First-principles data

[r2SCAN] CaMg2In2 in I4/mmm: density of states at the Fermi level = 0.42 per eV per atom